First-principles data

r2SCAN predicts that LaGeBO5 in P31 (at 300 K) has an intragrain lattice thermal conductivity along a for a grain size of 100 nm of 1.8 W/m-K, a lattice thermal conductivity along the b axis within a single 100 nm grain of 1.8 W/m-K and an intragrain lattice thermal conductivity along c for a grain size of 100 nm of 3.8 W/m-K.

r2SCAN with spin–orbit coupling gives electrons in the conduction band of rubidium erbium oxide (RbErO2) in R-3m, no. 166 a S at carrier concentration 1e+18 cm⁻³ and T = 300 K of -527 uV/K, a S at carrier concentration 1e+19 cm⁻³ and T = 300 K of -330 uV/K, a S at carrier concentration 1e+20 cm⁻³ and T = 300 K of -148 uV/K and a S at carrier concentration 1e+21 cm⁻³ and T = 300 K of -39 uV/K.

r2SCAN predicts that magnesium metavanadate (MgV2O6) in Amm2, no. 38 has an average phonon frequency of the Mg atoms of 321 1/cm, an average phonon frequency of the V atoms of 371 1/cm and an average phonon frequency of the O atoms of 452 1/cm.

r2SCAN predicts that BaFe2S3 in Pm (remark: without LO-TO splitting) has a maximum zone-center phonon frequency (no LO-TO splitting) of 391 1/cm.